- Al3PAs2 in P3m1, neutral P vacancy, 24-atom cell, from the pure elements: revPBE+D3(BJ) formation energy 4.03 eV
- LaScTe, (100) film, ~9 Å thick, indexed on the ordered crystal's axes: r2SCAN meta-GGA WF 3.11 eV
- MgGeTiSnO6 in R3: r2SCAN meta-GGA formation energy per atom -2.26 eV per atom
- Li3ZnSn in #160: SevenNet-0 (machine-learned potential) lowest optical-branch frequency at the BZ center (negative for an imaginary mode) 94.65 cm^-1
- Na2CeYSe4 in #12: SevenNet-0+D3(BJ) (machine-learned potential) compression modulus 41 GPa
- LiBiCl4 in #12, sheet, 1L nanosheet: PBE0@PBE CBM depth below vacuum 3.93 eV
- Mg2MnB6 in C2/m, (001) surface, 12.4 Å film: DFT (PBE) magnetization M 0.29 μB per atom
- In2TeSe in R3m, sheet, 1 layer: PBE+D4 (remark: doubtful) CBM depth below vacuum 4.15 eV
- MoFeAl in #107: EAM (force field) Hill shear modulus 36.74 GPa, Young's modulus E in the Hill approximation 98.66 GPa, elastic modulus C11 184.3 GPa, elastic modulus C12 102.1 GPa, elastic modulus C13 101.8 GPa, elastic modulus C33 92.51 GPa
- Zr2CSn MAX phase in #194, Ga_Sn center, Ga doping level: 25%: DFT-LDA density of electronic states g(E) within roughly 0.4 eV on either side of the Fermi level 0.360 states/eV per atom
- SrSi2 in #166: DFT (PBEsol) unit-cell parameter a 3.895 Å, unit-cell parameter c 16.68 Å, D_calc 3.268 g/cm^3, ⟨dNN⟩ 2.700 Å, minimum interatomic distance 2.439 Å; vs measured: SrSi2 (cubic, P4332): density 3.45 g/cm³ (about 1.5 wt% Ca impurity, X-ray density)
- FeNi2 in #139: DFT (PBE) formation energy per atom -0.05 eV per atom
- ordered Sc0.5In0.5N in #12, (010) surface, film thickness 6.5 Å: PET-MAD-S 1.6 (machine-learned potential) surface energy 2.24 J m-2
- SnGeSi4O12 in #5: rigid-ion Morse (force field) Debye temperature from elastic constants 353.1 K
- Fe2PtPd in #47, (110) surface, film thickness 8.7 Å: DFT (PBEsol) WF 5.02 eV
- ordered Sb2Te2.5Se0.5, sheet: HSE06@PBE (remark: doubtful) ionization potential (IP) 5.14 eV
- InGaS3 in #8: PET-OMAD-S (machine-learned potential) (remark: without LO-TO splitting) highest Γ-point phonon frequency 371 cm^-1
- FeMoSi2 in P21, (100) surface, 9.3 Å film: PET-OMat-S (machine-learned potential) surface energy 2.59 J m-2
- Na2Ta2S5O in #139: DFT-LDA volume 19.5 Å^3/atom
- YTaO4 in #119, neutral Vac_O center (next to 2 Ta), 30-atom supercell, referenced to the pure elements: MACE-MPA-0 (machine-learned potential) formation energy 6.00 eV
- NaLi2Ga3S3Se3 in P31m: DFT (PBE) compression modulus 49 GPa
- In2GaAsSb2 in #44, (010) surface, film thickness 20.2 Å: DFT (PBE) (remark: doubtful: the k-points may have missed a band edge, or a crossing of bands) ionization potential (IP) 4.52 eV
- InAs, (110) surface, film thickness 8.6 Å: DFT (PBEsol) calculated E_gap 0.84 eV; vs measured: bulk InAs (sphalerite, F-43m): band gap 0.36 eV (at Γ)
- ordered Sb2Se1.5Te1.5 in #12: PET-MAD-S 1.6+D3(BJ) (machine-learned potential) volume 30.0 Å^3/atom
- WMoGe2Si2 in Amm2: PW91 density of electronic states g(E) within roughly 0.4 eV on either side of the Fermi level 0.199 states/eV per atom
- HfGeO4 in #65, neutral Vac_Hf center, 24-atom supercell, referenced to the pure elements: DFT (PBEsol) formation energy 15.53 eV
- antifluorite Mg2Sn in #225, (111) surface, film thickness 15.6 Å: DFT (PBEsol) CBM depth below vacuum 3.19 eV
- ZnScGaO4 in #160, neutral Vac_Zn center, supercell size: 28 atoms: DFT (PBE) total magnetization of the cell 2 μB, maximum site-projected spin moment 0.474 μB
- 2H-WSSe in P63mc, sheet, 1 layer: PET-MAD-S 1.6+D3(BJ) (machine-learned potential) cleavage energy 0.47 J m-2
- LuAgSe2 in #19, (001) surface, film thickness 13.4 Å: DFT (PBEsol) surface energy 0.53 J m-2
- δ′-Ti2N in I41/amd, (101) surface, 11.2 Å film: DFT (PBE) (remark: doubtful: it includes the strain energy of another functional's geometry) surface energy 2.42 J m-2
- GeSi2N4 in Cc, neutral Si-on-Ge antisite, 28-atom cell: HSE06@PBE calculated largest eigenvalue gap in the neighborhood of the Fermi level 4.984 eV, calculated HOMO-LUMO gap 4.984 eV